Calculated properties

Q: What does r²SCAN+rVV10 give for a surface Si atom (bonded to 3 N, and to N of the adsorbate; 0.2 Å below the adsorbate-free surface's top heavy atom; one of 3 alike) beside intact adsorbed Zr(NEtMe)4 on clean β-Si3N4(0001) slab (adsorbed at a surface density of 0.67 × 10¹⁴ per cm²) (remark: the surface is metastable, as it has a lower form; partly dissociated, with a bond stretched by over 18%)?
A: The smallest bond length d(Si–N) is 1.69 angstrom, the Si-N bond length (max) is 1.79 angstrom and the d(Si–N_ads) is 1.79 angstrom.